Computed values

HSE12s+SOC predicts that TaCu [P$\bar{6}$m2] has a calculated VBM–CBM gap of 0.00 eV. PBEsol+DMFT gives Ni$_{10}$SnSi [C2/m] a calculated VBM–CBM gap of 0.00 eV. r2SCAN gives Mg$_{4}$NbS$_{3}$O$_{2}$ [Cm] a calculated VBM–CBM gap of 0.00 eV. r2SCAN+D3(BJ) predicts that VIn3O4Cl4 [Fmm2] has a calculated VBM–CBM gap of 1.02 eV. r2SCAN predicts that HfZn [P4/mmm] has a calculated VBM–CBM gap of 0.00 eV. HSE06 predicts that SnPbHgO2Cl2 [Cm] has a calculated VBM–CBM gap of 2.94 eV. HSE06 gives VTi2SiC4 [P3m1] (-1.5% uniaxial strain along [11-20]) a calculated VBM–CBM gap of 0.00 eV. LAK gives In2Ge2S7 [Fd-3m] a calculated VBM–CBM gap of 0.00 eV. TPSS predicts that TiPtSi [F$\bar{4}$3m] has a calculated VBM–CBM gap of 0.97 eV. PBEsol gives SiGe [R3] (pressure: 5 GPa) a calculated VBM–CBM gap of 0.00 eV. Experiment gives Si0.5Ge0.5 (alloy, amorphous) an optical gap of 1.45 eV (film, hydrogenated a-Si,Ge:H, about 50 at.% Ge, glow discharge, Tauc plot). MS-PBEl gives LaTlSSe [P$\bar{6}$m2] (cell parameters taken from YTlSSe) a calculated VBM–CBM gap of 1.83 eV. HSE06 predicts that Pb$_{3}$SnTi$_{2}$O$_{9}$ [P4mm] has a calculated VBM–CBM gap of 2.40 eV. HSE03 gives Mn$_{2}$B [I4/mcm] a calculated VBM–CBM gap of 0.00 eV. When Mn2B (phase not stated) is measured, the band gap is 0 eV (a metal, no gap). HSEsol predicts that B$_{6}$P [R$\bar{3}$m] (pressure: 5 GPa) (remark: doubtful: the k-points may have missed a band edge, or a crossing of bands) has a calculated VBM–CBM gap of 3.39 eV. Measurements on B6P (R-3m) at ambient pressure find a band gap of 3.3 eV (300 K, indirect). HISS predicts that Co$_{4}$Ni$_{2}$Al$_{3}$In$_{3}$ [I4/mmm] has a calculated VBM–CBM gap of 0.00 eV. SOGGA gives Cs$_{2}$SeI$_{4}$ [I4/mmm] a calculated VBM–CBM gap of 1.52 eV. HSE12 predicts that Sn$_{3}$GeS$_{2}$Se$_{6}$ [P3m1] ([1$\bar{1}$00] axis strained by +2.4%, remaining dimensions unchanged) has a calculated VBM–CBM gap of 0.81 eV. SCAN+rVV10 predicts that LuAl [Pm$\bar{3}$m] (uniaxial strain ε = +0.8% along [001]) has a calculated VBM–CBM gap of 0.00 eV. HSE06 gives MoO$_{2}$F$_{2}$ [Pmc2$_{1}$] a calculated VBM–CBM gap of 4.04 eV. HSEsol predicts that Pd2B [C2/m] (on the lattice of Ni2B) has a calculated VBM–CBM gap of 0.00 eV. PBEsol gives PdPtAgGa [I4/mmm] (+1% (001) biaxial strain) a calculated VBM–CBM gap of 0.00 eV. PBEsol gives CoZn3Te4 [P-42m] a calculated VBM–CBM gap of 0.20 eV. AM05 gives Sc$_{6}$Au$_{4}$AlIn [I4/mmm] a calculated VBM–CBM gap of 0.00 eV. SOGGA gives PbGe$_{3}$ [R$\bar{3}$m] a calculated VBM–CBM gap of 0.00 eV.